We ran r2SCAN+U on NpCl3 (space group P63/m) and found that its E_above_hull is 0.0 meV atom⁻¹ and its calculated density is 5.47 g/cm³. When NpCl3 (P63/m) is measured, the density is 5.58 g/cm³ (given as specific gravity).
When NaVI4 (space group P-1) is calculated with r2SCAN+U+rVV10, the E_above_hull is 40 meV atom⁻¹, the calculated density is 4.63 g/cm³ and the formation energy with SOC is -0.826 eV/atom.